First-principles data

Compound  Space group  System  Method  Remark  Ed (any lasting lattice damage) [eV]  Threshold displacement energy for Frenkel pair formation (not necessarily involving the struck atom) [eV]
Si₂N₂O  -  primary O recoil, sinoite lattice with c < b < a, 2-fold Si-coordinated site, cell size 200 atoms, temperature 0 K, [0.31 -1 -0.4] knock-on, 80° off the vector to a bonded neighbour, N atom 4.1 Å ahead with a lateral offset of 0.8 Å  r2SCAN molecular dynamics  this method missed its lab check in oxides  12.5  12.5
MgO  Fm3̄m, no. 225  primary Mg recoil, 184-atom simulation box at 0 K, 6 bonded O neighbours, impulse along [-0.03 0.87 1] at 41° to the direction towards one of them, Mg atom 3.0 Å forward along the recoil axis and 0.2 Å off it  r2SCAN molecular dynamics  this method missed its lab check in oxides; may depend on the cell's size, as an interstitial ended nearer an image of its vacancy  37.4  37.4
Si  Fd-3m  recoiling Si atom, bonded to 4 Si, 144-atom cell at 0 K, kicked along [1 0.31 -0.38], 56° from pointing at a bonded neighbour, on a line that passes 0.2 Å from the Si atom 4.5 Å ahead  r2SCAN molecular dynamics  not checked against measurements; may be too low, as the damage wasn't relaxed  16.4  16.4
HfO2  -  recoiling O atom, monoclinic baddeleyite structure, axes a < b < c, β = 99°, bonded to 3 Hf, 192-atom cell at 0 K, kicked about 3° off the line of one of its bonds, towards that neighbour, 3° from pointing at a bonded neighbour, 68° from the c axis, on a line that passes 0.1 Å from the Hf atom 2.0 Å ahead  r2SCAN molecular dynamics  this method missed its lab check in oxides; the pseudopotentials are a few % off in the closest collision  34.2  34.2
SiO₂  -  primary O recoil, alpha-quartz lattice, 180-atom simulation box at 0 K, [0.45 0.55 -1 -0.62] recoil from a site 2-fold coordinated by Si, 48° off head-on with a bonded neighbor, O atom 4.5 Å along and 0.6 Å off the launch line  r2SCAN molecular dynamics  this method missed its lab check in oxides  21.6  21.6
Ge  Fd3̄m, no. 227  primary Ge recoil, primary knock-on atom with 4 bonds to germanium, 0 K simulation cell of 144 atoms, launched roughly 3° off [111] and 3° from head-on toward a bonded neighbor, launch line passing 0.1 Å from the germanium atom 2.5 Å ahead  r2SCAN molecular dynamics  not checked against measurements  11.4  11.4
GaAs  F4̄3m, no. 216  primary As recoil, primary knock-on atom with 4 bonds to gallium, 0 K simulation cell of 144 atoms, launched roughly 3° off [1̄1̄1̄] and 3° from head-on toward a bonded neighbor, launch line passing 0.1 Å from the gallium atom 2.5 Å ahead  r2SCAN molecular dynamics  not checked against measurements  10.4  10.4
Si₃N₄  -  primary Si recoil, β-Si₃N₄ lattice, 182 atoms, T = 0 K, primary knock-on atom with 4 bonds to N, launched along [-0.11 -0.13 0.24 1] at 23° to the vector to a bonded neighbour, aimed to miss the N atom 1.6 Å ahead by 0.7 Å  r2SCAN molecular dynamics  not checked against measurements  53.8  53.8
SiC  P6₃mc, no. 186  primary C recoil, 4H polytype, on one of the polytype's inequivalent sites, bonded to 4 Si, 192-atom cell at 0 K, kicked about 3° off [11-20], 36° from pointing at a bonded neighbour, on a line that passes 0.2 Å from the C atom 3.1 Å ahead  r2SCAN molecular dynamics  not checked against measurements  19.7  19.7
Al₂O₃  -  primary O recoil, corundum-type, 190-atom simulation cell at 0 K, primary knock-on atom bonded to 4 Al, launched ~3° off [0001] and 49° off the vector to a bonded neighbour, aimed to miss the O atom 4.3 Å ahead by 0.3 Å  r2SCAN molecular dynamics  this method missed its lab check in oxides  34.2  34.2